Simulation summary

compound & system & method & remark & harmonic average of the effective mass of holes over crystal directions [mₑ] \\
\hline
MoW$_3$S$_2$Se$_6$ & two-dimensional structure, +2% biaxial strain in its plane & GGA-PBEsol & doubtful & 0.453 \\